DFT results

Within RPBE, the rearranged defect that started as H on the Al site in monoclinic CuAl [C2/m] (initially on the 4i Al site, nearest neighbor Cu at 2.50 Å, β = 125°) (remark: not checked against measurements; a host atom left its site as it relaxed) is found to have a relative formation energy of H (most stable site = 0) under extreme Cu-rich conditions, at which a native defect forms at no energy cost of 0.65 eV, a relative formation energy of H (most stable site = 0) under extreme Al-rich conditions, at which a native defect forms at no energy cost of 1.25 eV and an E_f − E_f,min for H sites at mid-range chemical potentials of 0.86 eV.